hybrid DFT (HSE06) gives Ti on Si's site near the interface of SiO2 on the polar faces of 4H-SiC (1.3 Å into the 4H-SiC from interface 2, the C face, (000-1), of 4H-SiC against SiO2, at a site bonded to 4 C) (remark: one site in one model) a M_tot (spin) for charge state +2 of 0.00 μB, a shortest bond distance from the Ti atom, to a neighbouring C, charge state +2 of 1.983 Å and an IAO charge of the Ti atom, charge state +2 of 1.25 e.

hybrid DFT (HSE06) predicts that N_O near the a-SiO₂/a-InGaZnO₄ interface (a-InGaZnO₄ side, 3.0 Å from interface 1, local coordination 1 Ga + 1 In + 2 Zn) (remark: one site in one model; its depth differs with its charge) has a M_tot (spin) for charge state +1 of 0.00 μB, a shortest bond distance from the N atom, to a neighbouring O, charge state +1 of 1.471 Å and an IAO charge of the N atom, charge state +1 of -0.86 e.